Q: What does DFT-PBE give for rhombohedral InGaO₃ [R32] (under biaxial strain of -0.5% in the (11-20) plane)?
A: The strain energy per atom is 0.580 meV atom⁻¹ and the average of the two in-plane principal stresses (tension taken as positive) is -1.350 GPa.